Calculated properties

DFT-r2SCAN predicts that an ordered alloy with Si substituting for 1 of 8 N atoms in titanium mononitride (space group Fm-3m) (neutral Ti8N7Si cell of symmetry Fm-3m, in tension along [100], other stresses relaxed) has a true tensile stress at 1% strain of 4.53 GPa, a true tensile stress at 2.5% strain of 10.4 GPa, a true tensile stress at 5% strain of 18.1 GPa, a true tensile stress at 7.5% strain of 23.5 GPa, a true tensile stress at 10% strain of 27.0 GPa and a true tensile stress at 12.5% strain of 28.8 GPa.
r2SCAN+rVV10 predicts that CHF3 on wurtzite ZnO(0001) hydroxylated with 5.6 bridging OH per square nanometre (coverage 0.92 × 10¹⁴ cm⁻², molecular state) (remark: not checked against measurements; the slab has an unscreened polarization field; a bond of the surface opens) has an E_slab+ads − E_slab − E_ads,free of -0.42 eV.
rev-vdW-DF2 predicts that CH2 on the (0001) surface of ruthenium precovered with 5.9 CH3 species per nm² (lateral cell area: 1.02 nm²) (remark: this method missed its lab check on clean surfaces) has a formation energy with CH4(g) and H2(g) as reference states of 0.65 eV and a shift in adsorption energy vs. the clean surface (positive if weaker) of 0.25 eV.
PBEsol ΔSCF on r2SCAN+rVV10 geometries predicts that an N atom (bonded to C and W) of intact adsorbed W(NtBu)2(NMe2)2 on bare β-Si3N4(0001) (coverage 0.67 per nm²) (remark: not checked against measurements; the surface is metastable, as it has a lower form; partly dissociated, with a bond stretched by over 18%; less sure, as electrons probably drifted into a level that the hole pulls down) has a core-level N 1s binding-energy shift (relative to N bonded to C and W in gaseous W(NtBu)2(NMe2)2) of 1.19 eV.
HSE06 on r2SCAN geometries gives a Zn atom (bonded to 4 O; to 5 O without the defect; 2.21 Å from the defect) at an O vacancy (charge 0; the missing O was bonded to 2 Ga and 1 Zn; nearest metals Ga at 1.5 Å, Ga at 1.6 Å, Zn at 2.2 Å, Zn at 3.6 Å and Zn at 3.6 Å) in amorphous In-Ga-Zn oxide (In:Ga:Zn = 1:4:1) (remark: such values missed their lab check; a learned potential made the glass) a ⁶⁷Zn C_Q of 21.4 MHz.
LAK on r2SCAN geometries gives an O atom (bonded to 2 In and 1 Ga; 3.39 Å from the defect) at an O vacancy (charge +2; the missing O was bonded to 2 In and 1 Ga; nearest metals Ga at 1.9 Å, In at 2.5 Å, In at 2.8 Å, In at 3.2 Å and In at 3.6 Å) in amorphous InGaO_x (In/Ga = 2/1) (remark: such values missed their lab check; a learned potential made the glass; includes a lasting rearrangement of the glass) a NQCC C_Q for ¹⁷O of 4.94 MHz.
r2SCAN on HSE06 geometries predicts that the boron–carbon complex (B_N–C_N) in hexagonal boron nitride (at the measured lattice, charge 0, spin 1/2, about C1 symmetry, nucleus: C with 4 B at 1.50 to 1.87 Å, part of the defect, 1.87 Å from the atom with the most spin) (remark: in a test radical the isotropic part was over 25% off the all-electron value) has an isotropic HFCC for ¹³C of 18.0 MHz and a dipolar ¹³C hyperfine coupling constant T (A∥ = a_iso + 2T) of 9.52 MHz.
DFT-r2SCAN gives an O atom (bonded to 2 Ga and 1 Zn; 2.83 Å from the defect) at an O vacancy holding two H (charge +2; as one H on metal and a hydroxyl; the missing O was bonded to 2 Ga and 1 Zn; nearest metals Zn at 1.7 Å, Ga at 1.8 Å, Ga at 3.0 Å, Ga at 3.1 Å and Ga at 3.6 Å) in amorphous GaZnO_x (Ga/Zn = 1/1) (remark: such values missed their lab check; a learned potential made the glass; includes a lasting rearrangement of the glass) a NQCC C_Q for ¹⁷O of 4.83 MHz and a quadrupole asymmetry parameter η of 0.79.
RPBE predicts that an individual Os atom on the (111) surface of Ir (remark: the same calculation in r2SCAN+rVV10 missed its lab check on barriers; functionals disagree on its spin) has an E_d (hopping, easiest direction) of 0.479 eV.
HSE06 (relaxed in HSE06) predicts that interstitial Cl in amorphous In-Ga oxide (In:Ga = 3:1) (mean over sites, Fermi level at the conduction band minimum, against ½Cl2) (remark: a learned potential made the glass; not checked against measurements) has a defect formation energy, q = -1 of 0.02 eV.
rev-vdW-DF2 predicts that AlH(CH3) adsorbed on Al-terminated RuAl(100) precovered with 1.9 dmbd per nm² (1.61 nm² cell, dmbd: 2,3-dimethylbutadiene) (remark: the program warned about an electronic state) has a shortest interfacial Al–Ru bond, adsorbate Al to surface Ru of 2.58 Å, a shortest Al-Al bond length at the adsorbate/surface interface of 2.58 Å, a shortest interfacial H–Al bond, adsorbate H to surface Al of 1.77 Å, an Al-C bond length of the adsorbed species of 1.98 Å, a C-H bond length of the adsorbed species of 1.10 Å and an Al-H bond length of the adsorbed species of 1.75 Å.
DD-RSH-CAM predicts that substitutional fluorine on the phosphorus site in GaAl3P4 (space group P-43m) (alloy with an ordered atomic arrangement) (remark: a further charge may be stable) has a highest stable charge state of 2 e.
DFT-HSE06 gives a P vacancy near the interface of Al2O3 on In-terminated InP(001) (2.0 Å into the InP from interface 1, the upper cation-terminated (001) face of InP against Al2O3, at a site bonded to 4 In) (remark: one site in one model; includes a wider rearrangement of the stack; not converged with the cell's size; a charge may be bound only by the small cell; this method missed its lab check) a trap energy E_T − E_V for the 0/-1 transition, with respect to the InP valence band of 1.26 eV, an E_C − E_t (0/-1, InP) of 0.06 eV, a 0/-1 trap level above the valence band edge of amorphous Al2O3 of 2.99 eV and a CTL (0/-1) depth below the a-Al2O3 CBM of 2.44 eV.
r2SCAN on HSE06 geometries gives the carbon–tantalum complex (C_O–Ta_Hf) in monoclinic hafnium dioxide (space group P21/c) (charge -2, spin 1/2, on the O site with 4 Hf at a mean 2.20 Å, about C1 symmetry, nucleus: Hf with 7 O at 2.05 to 2.27 Å, 3.4 Å from the atom with the most spin) a Voronoi spin population of the atom of 0.012 electrons.
r2SCAN+rVV10 on rescaled r2SCAN geometries predicts that interstitial O in NiSi (space group Pnma) (under 1 bar each of H2O and H2, if no compound forms) (remark: not checked against measurements) has a log10 of the oxygen solubility (atoms per host atom) at 100 °C of -32.6, a log10 of the oxygen solubility (atoms per host atom) at 400 °C of -19.0 and a log10 of the oxygen solubility (atoms per host atom) at 800 °C of -12.5.
DFT-HSE06 predicts that the platinum–selenium complex (Pt_Si–Se_Si) in diamond cubic silicon (space group Fd-3m) (charge +1, spin 1/2, about C1 symmetry, nucleus: Si with 4 Si at 2.35 to 2.38 Å, 3.85 Å from the atom with the most spin) (remark: sensitive to the k-mesh; rough, as it's sensitive to the k-mesh; the isotropic part lacks core polarization) has a ²⁹Si isotropic hyperfine coupling constant of -33.9 MHz and a ²⁹Si anisotropic hyperfine parameter b (with A∥ = a + 2b) of -4.39 MHz.